formula  space group  system  functional  remark  work function [eV]  expt.
SrSi2  I41/amd  (110) surface, 7.7 Å film  PBE+D3(BJ)  -  3.31  -
tetragonal vanadium tantalum carbide (VTaC2)  No. 123  (110) face, 4.4-Å-thick slab  DFT (PBE)  -  3.57  -
monoclinic intermetallic FeCo2Pt3 (010)  No. 12  5.7-Å-thick slab  DFT (PBE)  -  5.04  -
hexagonal intermetallic ScSn3 (0001)  No. 194  8.4-Å-thick slab  DFT-LDA  -  4.26  -
CsCl-type MgRh  Pm-3m  (110) surface, 11.0 Å film  DFT (PBE)  -  4.31  -
SrAgNiAs2  I-4m2  (100) surface, 4.3 Å film  r2SCAN meta-GGA  -  3.66  -
orthorhombic Ag3Sn (100)  -  9.5-Å-thick slab  vdW-DF-C09  -  4.46  -
cubic Au (gold)  No. 229  (001) face, 14.9-Å-thick slab  DFT (PBE)  -  4.89  Au (fcc, Fm-3m): work function 5.47 eV (single crystal, (001) face)
Ge3H  -  atomically thin sheet, H → Br in the outermost H layer  DFT (PBE)  -  5.38  -
monoclinic intermetallic PtCu2 (010)  No. 11  4.0-Å-thick slab  DFT (PBEsol)  -  4.90  -
intermetallic CoCu2  -  thin film exposing the (0001) face, film thickness ~13 Å, {111}-oriented with respect to the parent cubic axes, Mg in place of the outermost Cu  DFT-LDA  -  4.38  -
orthorhombic titanium nickel silicide (TiNiSi2)  No. 59  (001) face, 14.5-Å-thick slab  DFT (PBEsol)  -  3.62  -
hexagonal Ca3Ag3P2As (10-10)  No. 189  6.0-Å-thick slab  DFT-LDA  -  3.04  -
tetragonal intermetallic CoPtNi (100)  No. 129  3.9-Å-thick slab  DFT (PBEsol)  -  4.82  -
Ru  -  (10-10) film, about 7 Å thick, with Pt for the outermost Ru  DFT (PBE)  -  5.43  -
intermetallic RuRhAl2  -  thin film exposing the (110) face, t ≈ 10 Å, outermost Al atoms replaced with Ge  PW91  -  4.82  -
CrMnP2S6  C2  sheet, 2 layers  DFT-LDA  -  4.51  -
fluorite-type CoSi2  Fm-3m  (111) surface, 12.3 Å film  r2SCAN meta-GGA  -  5.17  CoSi2 (Fm-3m): work function 4.4 eV
W3Ge2Si4  -  (100) film, about 12 Å thick ({112} on the underlying tetragonal axes), with Ta for the outermost Si  DFT-LDA  -  3.85  -
SrCo2As2  I4/mmm  (101) surface, 3.8 Å film  r2SCAN meta-GGA  doubtful  4.47  -
NbWS2Te2  -  tantalum substitutional on niobium (TaNb) in a sheet, 16.7% Ta doping  r2SCAN meta-GGA  doubtful  4.92  -
Sr (strontium)  -  thin film exposing the (311) face, t ≈ 8 Å, outermost Sr atoms replaced with Cs  DFT (PBEsol)  -  2.09  -
WMo2  Fmmm  (100) surface, 4.7 Å film  DFT (PBEsol)  -  4.17  -
tetragonal NbP (niobium phosphide)  No. 109  (110) face, 5.9-Å-thick slab  revPBE  -  3.66  -